First-principles data

Calculations on a single O hop via Si⁰-Si²⁺-O (Si(001)/SiO₂ interface, model B, entry #12, r(Si-Si) = 2.34 Å, θ(Si-O-Si) = 138°) with HSE06 yield a form. energy w.r.t. the atom in c-Si of -0.81 eV.
With r2SCAN (VASP, relaxed, k points: 4, spin orbit: False), we obtain for the Sn impurity occupying Si site 1 in atomic plane 1 of an amorphous Ti₀.₆₂(Si,Ge)0.38 contact to Si₀.₅Ge₀.₅ (sample 3, neighbouring atoms: 3 Ti, 2 Ge and 1 Si) a segregation energy with respect to a bulk site of -0.38 eV, a ΔSBH for electrons of -0.06 eV and a volume expansion caused by the dopant of 8.03 Å3.
With HSE06 + spin-orbit coupling, we obtain for antimony replacing silicon at site 2 (surrounded by 3 Co and 4 Si) in atomic plane 1 of sample 1 of an amorphous Co₀.₅₀Si₀.₅₀ contact on silicon a segregation energy with respect to a bulk site of -0.68 eV and a ΔSBH for electrons of -0.05 eV.
With r2SCAN, we obtain for the P-on-Si substitution with 6 Ti and 2 Si neighbours in the film of the a-Ti₀.₅₀Si₀.₅₀-on-Si contact (site 1, sample 11) a volume expansion caused by the dopant of -1.96 Å3, an E_res after dopant removal of 4e-05 eV and an absolute residual volume change after dopant removal of 0.15 Å3.
Calculations on the Si₀.₅Ge₀.₅/amorphous Ti₀.₃₃(Si,Ge)0.67 interface (sample 3) with Al in place of Si at site 1 of layer 1 (neighboring atoms: 1 Ge and 3 Si) with r2SCAN yield a volume expansion caused by the dopant of 1.53 Å3, an E_res after dopant removal of 0.00076 eV and an absolute residual volume change after dopant removal of 0.32 Å3.
Calculations on atomic oxygen on the Pt(111) surface following a 3 L O₂ exposure at 350 K with kinetic Monte Carlo on the mean of r2SCAN and BEEF-vdW (remark: a saddle wasn't confirmed) yield a surface coverage of O atoms of 0.00 ML.
Calculations on the reaction of HF with (HO)3Si-OSiH3 with MP2 (PySCF, basis: jun-cc-pV(Q+d)Z) yield a reaction energy of -0.148 eV.
With CCSD(T) (Psi4, basis: cc-pV(T+d)Z), we obtain for the pathway for In(CH₃) insertion into the H₃Si-SiH₃ bond a ΔEST of the inserting species of 189.75 kJ/mol.
Calculations on the elimination of SiO from H₃Si-OSiF with ωB97M-V (Psi4) yield a barrier of 1.763 eV.
Calculations on the boron impurity occupying silicon site 1 in plane 1, surrounded by 4 Si, at an amorphous Ni₀.₅₀Si₀.₅₀ contact on silicon (sample 3) with r2SCAN (VASP, relaxed, k points: 4) yield a segregation energy with respect to a bulk site of -0.21 eV, a ΔSBH for electrons of 0.068 eV and a volume expansion caused by the dopant of -16.5 Å3.
With a tunnelling model on HSE06 + spin-orbit coupling, we obtain for antimony replacing silicon at site 1 (surrounded by 2 Pt and 2 Si) in atomic plane 1 of sample 2 of an amorphous Pt₀.₅₀Si₀.₅₀ contact on silicon a log₁₀ of contact resistivity ρc in Ω-cm² of -8.58.
With r2SCAN, we obtain for the molybdenum Σ = 3 (111) boundary with one compressed-site vacancy per 2-fold supercell a mean segregation energy ΔE_seg per point defect of -1.76 eV, an interfacial energy of the grain boundary of 2.65 J/m^2, a volume expansion per unit boundary area of 0.300 Å and a specific GB resistivity γ of 0.828 fΩ m².
Calculations on a (10-11) GB in Ru with S substituting for Ru at the site of large Voronoi volume with LDA (VASP, on a learned potential's structure, mesh ang: 32) yield a mean segregation energy ΔE_seg per point defect of -0.46 eV and an interfacial energy of the grain boundary of 0.0800 J/m^2.
With HSE06, we obtain for gallium diffusion via Si³⁺ → O → Si⁴⁺ in amorphous SiO₂ in the presence of an oxygen vacancy (crossing 1, Si–O–Si bond angle of 115°) a form. energy w.r.t. the atom in c-Si of 2.09 eV, a net energy change on hopping of 0.180 eV and a migration energy barrier of 0.57 eV.
Calculations on the insertion of BF into H3Si-OH with CCSD(T) at the basis limit yield a precursor complex binding energy of 3.59 kJ/mol, an E(TS) − E(separated reactants) for insertion of 34.94 kJ/mol and an energy change of the reaction of -228.55 kJ/mol.
With kinetic Monte Carlo on the mean of r2SCAN and BEEF-vdW, we obtain for atomic oxygen on the Ni(111) surface following a 3 L O₂ exposure at 300 K (remark: a bulk oxide is more stable) a surface coverage of O atoms of 0.29 ML.